Calculated properties

r²SCAN + SOC gives RbK2Cu3Sb2 in R-3m a spin-splitting energy ΔE (VB) of 0.00 meV, a valence-band spin-splitting constant of 0.00 eV Å, a spin-orbit-induced spin splitting in the conduction band of 0.00 meV and a spin-splitting strength α in the conduction band of 0.00 eV Å.
r²SCAN predicts that La5Ir2AuIn2 in #127 has a DOS at the Fermi level (SOC included) of 0.60 per eV per atom.